Calculated properties

scalar-relativistic MP2 predicts that a single gas-phase pair of neutral Re and Ir atoms (CM-frame energies, classical scattering off the repulsive wall of the lowest electronic state found) (remark: not checked against measurements; less sure, as one determinant describes the pair poorly; far from CCSD(T), as second order isn't enough) has a momentum-transfer cross section at 100 eV of 5.18 Å².